Q: What does ωB97X-D3(BJ) give for the product complex of the gas-phase ligand exchange Ti(N(CH3)2)4 + Al(CH3)2Cl → Ti(N(CH3)2)3Cl + Al(N(CH3)2)(CH3)2 (singlet)?
A: The Al-N distance (bond that the reaction forms) is 1.93 Å and the Al-N Mayer bond order (bond that the reaction forms) is 0.59.